formula  symmetry  system  method  remark  highest zone-center phonon [cm-1]
triclinic Zn$_{2}$GeSiSb$_{3}$P  P1, triclinic  -  PET-OMAD-S (machine-learned potential)  without LO-TO splitting  416
monoclinic Mn$_{5}$S$_{4}$Se  Cm, monoclinic  constrained to the Cd$_{5}$S$_{4}$Se lattice  GGA-PBEsol  without LO-TO splitting  250
Ta4Cr  R-3m  -  GGA-PBEsol  without LO-TO splitting  218
hexagonal LaPdSi  P$\bar{6}$m2, hexagonal  +2.4% strain along [1$\bar{1}$00], no Poisson relaxation  HSE  without LO-TO splitting  279